Computed values

| formula | space group | measured | functional | formation energy [eV/atom] |
|---|---|---|---|---|
| LuZnF5 | I-4 | - | r2SCAN | -3.5 |
| cristobalite-type BAsO$_{4}$ | I$\bar{4}$, #82 | - | r2SCAN | -1.8 |
| GeO$_{2}$ | I$\bar{4}$2d, #122 | GeO2 (amorphous): formation enthalpy = -128.4 kcal/mol (298 K) | r2SCAN+rVV10 | -1.8 |
| tetradymite-type Bi$_{2}$TeSe$_{2}$ | - | formation enthalpy = -128 kJ/mol | r2SCAN+rVV10 | -0.3 |
| intermetallic MgRh$_{2}$Sn | Fm$\bar{3}$m, #225 | - | PBEsol | -0.6 |
| sodium aluminum telluride NaAlTe$_{2}$ | C2/c, #15 | - | r2SCAN+rVV10 | -0.8 |
| Mg$_{3}$SiN | Pm$\bar{3}$m, #221 | - | r2SCAN+rVV10 | -0.4 |
| MgAs$_{2}$O$_{4}$ | P4$_{2}$/mbc, #135 | - | HSE06 | -1.7 |
| POF3 | P-3m1 | - | r2SCAN+rVV10 | -2.7 |
| intermetallic SrRh$_{6}$Bi$_{4}$ | P$\bar{6}$m2, #187 | - | r2SCAN | -0.2 |
| manganese ruthenium nitride Mn$_{3}$RuN | Pm$\bar{3}$m, #221 | - | r2SCAN | -0.3 |
| thallium palladium selenide TlPd$_{2}$Se$_{3}$ | R$\bar{3}$m, #166 | - | r2SCAN+rVV10 | -0.4 |